AuIn₂₄As₇Se₄₈ [P1] was studied in r2SCAN+rVV10, where its modulus of rigidity (G) equals 10 GPa and its Young's modulus equals 26 GPa. Within r²SCAN, a (110) slab of Al₅Sb₃Te₃ [Pmm2] is found to have a surface energy per unit area of 0.6 J/m^2. Within HSE06, as a correction to r2SCAN+rVV10, the (102) surface of CuCd2GaTe4 [I-4] is found to have a HSE06 ionization potential of the most stable surface of 5.41 eV and an EA (HSE06) of 4.09 eV. A (100) slab of LaPd₃Pt₂ [Cmmm] was studied in LDA, where its surface energy per unit area equals 1.9 J/m^2. A (210) slab of Hf₂AlSi₂ [P4/mbm] was studied in r²SCAN, where its surface energy per unit area equals 1.5 J/m^2. SbO(PO₄) [C2/c] was studied in r²SCAN, where its E_form equals -1.9 eV/atom. ZnAl₂GeN₄ [Pc] was studied in r²SCAN, where its E_form equals -1.0 eV/atom. Within r2SCAN, averaged at 300 K, over all directions, Al₂SnSe [I-42d] is found to have an avg. m_h* of 1.11 m0. tetragonal TiRh was studied in r2SCAN+rVV10 (remark: the magnetic order is undecided), where its magnetic moment equals 0.0 μB per atom. Sr₄Sn₁₁WO₁₆ [P1] was studied in r²SCAN, where its calculated density equals 5.87 g/cm3, its E_hull (compound itself excluded from the hull) equals 222 meV/atom and its E_coh equals 4.76 eV/atom. Within r2SCAN+rVV10, a (001) slab of Cu₃TaTe₂Se₂ [Cmm2] is found to have a surface energy per unit area of 0.6 J/m^2. ScV₂Ga₄ [I4/mmm] was studied in r²SCAN, where its volume equals 16 Å³ per atom. Within r²SCAN, Y3HfGa12 [P4/mmm] is found to have an E_form of -0.5 eV/atom. NaRuOBr₄ [C2/m] was studied in r2SCAN+rVV10 (remark: the magnetic order is undecided), where its magnetic moment equals 0.0 μB per atom. Within a fit to the RPA's screening (on r2SCAN's bands), calcite-type AlBO₃ is found to have a screening wave vector of 1.55 Å⁻¹. L21 Ru₂MnSn was studied in r²SCAN, where its volume equals 15 Å³ per atom.